Compound & Case & Method & Remark & Reaction energy for chemisorption from the gas, with reaction at the surface (negative = exothermic) [eV] \\
\hline
AlMe2(OiPr) adsorbed on Ge(100)-(2×1), with one Cl on each dimer atom & coverage 0.78 per nm², reacted: AlC5H13OCl (with Cl from the surface, on Ge) & r2SCAN+rVV10 & not checked against measurements; counts from the monomer, though the vapour can be largely dimers; other products may be lower & -1.00 \\